Calculated properties

r2SCAN meta-GGA gives Ti6CoNi2Pd3 (Cmmm) (remark: doubtful: the cell and its end members may not have kept one structure) an alloy formation enthalpy from the P4/mmm parent compounds Ti2CoPd and Ti2NiPd of 2.599 meV per atom.